First-principles data

Ru (20-21) grain boundary by LDA (CP2K, on a learned potential's structure) → area-specific resistance 0.5037 fΩ m²
Σ3(111) grain boundary in Mo with C at interstitial site 3 by r²SCAN (our DFT code, on a learned potential's structure) → area-specific resistance 0.9995 fΩ m²
Σ13(320) CSL boundary in Ir whose atomic site of small local volume is vacant by LDA (CP2K, on a learned potential's structure) → area-specific resistance 0.8019 fΩ m²
Σ = 3 (111) boundary in copper with the atom at its spacious site removed and the atom at its crowded site replaced by sulfur (3-fold cell) by LDA (SIESTA, unrelaxed, basis: double-ζ polarised) → area-specific resistance 0.8042 fΩ m²